Simulation summary

yttrium zirconate pyrochlore | r2SCAN shifted to the HSE06 gap | static index of refraction (electronic only) 2.01 | clamped-ion dielectric permittivity ε(∞) 4.05 | optical constant n at 589 nm 2.05 | constringence 40 | photon energy at which the direct absorption coefficient reaches 1 μm⁻¹ 5.20 eV | calculated absorption onset energy minus bandgap 0.78 eV
HfCoZn3 in P21/m, No. 11 | r2SCAN | absorption cross section per unit volume of a small sphere in water from 400 to 700 nm 13 μm²/μm³ | absorption cross section per unit volume of a small sphere in water from 700 to 1350 nm 4.2 μm²/μm³
RbK3Au2Bi2 in Pm, No. 6 | r2SCAN+rVV10 | mh* at 14° from [101] 1.4 m_0 | mh* along b 1.5 m_0 | mh* at 17° from [10−1] 3.1 m_0
Na2CrHf2S6 in C2/m, No. 12 | r2SCAN shifted to the HSE06 gap | calculated absorption onset energy minus bandgap 0.10 eV | photon energy at which the direct absorption coefficient reaches 10 μm⁻¹ 1.67 eV | absorption coefficient at 589 nm from direct transitions 12 per μm | ideal solar cell efficiency η (thickness L = 0.5 μm, direct absorption) 27.5 %
RuPt4 in I4/m, No. 87 | r2SCAN | volume per atom 14.9 Å3/atom
TaFePt2 in P4/mmm | r2SCAN | volume per atom 14.8 Å3/atom
Rh6Al5Si in Immm | r2SCAN | interband imaginary permittivity ε″ at 3 eV 11 | interband imaginary permittivity ε″ at 5 eV 5.2
Gd2Co2Al in Immm, No. 71 | r2SCAN | real part of the relative permittivity at 633 nm -1.0 | imaginary permittivity ε″ at 633 nm 20
Ca10(CO3)(PO4)6 in P1 | r2SCAN | distance between the nearest carbon and oxygen atoms 1.26 angstrom | distance between the nearest phosphorus and oxygen atoms 1.53 angstrom | distance between the nearest calcium and oxygen atoms 2.28 angstrom
Ni2FeSnO6 in R3, No. 146 | r2SCAN+U | magnetic moment at the Fe site 3.97 μ_B
Ra2GdAg5S6 in C2/m, No. 12 | HSE06 | calculated Eg (direct) 2.30 eV | calculated band gap including spin-orbit coupling 2.29 eV
CoHfF6 in C2/m, No. 12 | r2SCAN+U+rVV10 | main component Vzz of the EFG tensor at Co -9.16 ×10²¹ V/m² | EFG asymmetry (Co) 0.08 | Co NQCC (absolute value) 93.1 MHz | highest ν_NQR(Co) 19.9 MHz | main component Vzz of the EFG tensor at Hf 21.6 ×10²¹ V/m² | EFG asymmetry (Hf) 0.93
Ca3NiPt8 in R-3m, No. 166 | r2SCAN | N(EF) 0.56 per eV per atom
BaPd3Zn2 in P6/mmm | r2SCAN | real part of the relative permittivity at 633 nm -0.74 | imaginary permittivity ε″ at 633 nm 17
AgIn4F12 in I4/mmm, No. 139 | r2SCAN | real part of the relative permittivity at 633 nm 0.32 | imaginary permittivity ε″ at 633 nm 0.22
In11S16 in P-4m2, No. 115 | r2SCAN | average net Bader charge per In atom 1.40 e | average net Bader charge per S atom -0.96 e